First-principles data

At the r²SCAN-D4//ωB97X-D3(BJ) level, the gas-phase dissociation W(NH2)3 → W(NH2)2 + NH2 (remark: not checked against measurements; a ground state's spin is unsure) shows a bond dissociation energy at 0 K of 4.03 eV.
According to ωB97M-V//ωB97X-D3(BJ), the gas-phase dissociation SnF4(NMe3) → SnF4 + NMe3 (remark: not checked against measurements) has a bond dissociation energy at 0 K of 1.48 eV.
According to B2GP-PLYP-D3(BJ)//ωB97X-D3(BJ), the gas-phase dissociation GaMeI2 → GaMeI + I (remark: not checked against measurements) has a bond dissociation energy at 0 K of 3.12 eV.
At the B2GP-PLYP-D3(BJ)//ωB97X-D3(BJ) level, the gas-phase dissociation PtOBr2 → PtBr2 + O (remark: not checked against measurements; a ground state's spin is unsure) shows a bond dissociation energy at 0 K of 2.64 eV.
According to PBE0-D3(BJ)//ωB97X-D3(BJ), the gas-phase dissociation GeMe2(tBu) → GeMe2 + tBu (remark: not checked against measurements; a structure keeps a stray imaginary mode) has a bond dissociation energy at 0 K of 1.69 eV.
At the PBE0-D3(BJ)//ωB97X-D3(BJ) level, the gas-phase dissociation PhNMe2 → C8H10N (SMILES [CH2]N(C)c1ccccc1) + H (parent molecule: N,N-dimethylaniline) (remark: not checked against measurements) shows a bond dissociation energy at 0 K of 3.67 eV.
At the PBE0-D3(BJ)//ωB97X-D3(BJ) level, the gas-phase dissociation Ga(NMe2)3 → Ga(NMe2)2 + NMe2 (remark: not checked against measurements) shows a bond dissociation energy at 0 K of 3.00 eV.
According to r²SCAN-D4//ωB97X-D3(BJ), the gas-phase dissociation ZnMe(hfac) → ZnMe + hfac (hfac: hexafluoroacetylacetonato) (remark: not checked against measurements) has a bond dissociation energy at 0 K of 4.40 eV.